* molecular O₂ interstitial defect in amorphous InZnO (In/Zn = 5/1): DFT-r2SCAN (remark: a learned potential made the glass; not checked against measurements, and a related check on crystals missed) standard deviation over sites beside voids of the transition level (0/-2) 0.18 eV, standard deviation over sites beside voids of the transition level (0/-1) 0.26 eV, standard deviation over sites beside voids of the transition level (-1/-2) 0.21 eV
* amorphous In-Zn-O with In:Zn = 1:3, O atom (neighbours Zn at 1.94 Å (which has 4 O), Zn at 1.96 Å (4 O), Zn at 1.99 Å (5 O), Zn at 2.32 Å (5 O)), melt-quench model no. 4, without defects, 1 eV smearing, energy calibration from the experimental ZnO peak position: r2SCAN with half a core hole (remark: not checked against measurements; a learned potential made the glass) peak cross-section of the O K-edge absorption (1st of 2 peaks) 1.20 Mb, peak cross-section of the O K-edge absorption (2nd of 2 peaks) 0.80 Mb
* a 5-layer stack of WSe2 in AbA BcB CbC BaB AbA stacking, sites lettered from the bottom, anions in capitals: rev-vdW-DF2 with spin-orbit coupling (remark: not checked against measurements) mean electrostatic potential at layer 2's atoms minus layer 1's (from the bottom) -41.7 mV, mean electrostatic potential at layer 3's atoms minus layer 2's (from the bottom) -1.8 mV, mean electrostatic potential at layer 4's atoms minus layer 3's (from the bottom) -51.1 mV, mean electrostatic potential at layer 5's atoms minus layer 4's (from the bottom) -10.7 mV
* interstitial Ba atom in fluorinated silicate glass (SiOF) containing 7% F, total cell charge +1, mean over cells of the lowest-energy site: DFT-r2SCAN (remark: the glass is a bond-switching model) Bader charge of Ba 1.32 e, net spin moment 1 μB
* pristine RuAl (110) facet, surface Al atom (bonded to 6 Ru and 4 Al, and to Br of the adsorbate; 0.1 Å below the adsorbate-free surface's top heavy atom; one of 2 alike) beside reacted SiBr4 (split into BrSi (on Ru), 2 × Br (on Al and Ru) and Br (on Ru)), adsorbed at an areal density of 1.00/nm²: r2SCAN on r2SCAN+rVV10 geometries (remark: other products may be lower) Bader charge of Al (ground state) 1.92 e, Bader charge of Al (with the core hole, counting its charge) 0.54 e, range of the initial-state Al 2p3/2 shifts over the like atoms (highest less lowest) 0.12 eV
* the reaction MoOCl4* → MoCl4* + O* on Mo(110): optB88-vdW//rev-vdW-DF2 (remark: this method puts whole depositions too far uphill) reaction energy (each species adsorbed separately) -1.22 eV
* layered hexagonal GaN co-doped with 4.17 cat% Zn and 2.08 cat% Nb, held flat, fully relaxed Ga₄₅Zn₂NbN₄₈ supercell, one special quasi-random structure: DFT (LDA) (remark: not checked against measurements) energy relative to the wurtzite phase 437.2 meV per formula unit
* gaseous AlCl(OSiH3), name: chloro(siloxo)aluminium: binary-encounter-Bethe (BEB) theory on Hartree-Fock orbitals with an ωB97M-V threshold (remark: not checked against measurements) total electron-impact ionization cross section at 10 eV 0.233 Å², total electron-impact ionization cross section at 12 eV 0.519 Å², total electron-impact ionization cross section at 15 eV 1.73 Å², total electron-impact ionization cross section at 20 eV 4.44 Å², total electron-impact ionization cross section at 30 eV 8.06 Å², total electron-impact ionization cross section at 50 eV 10.7 Å²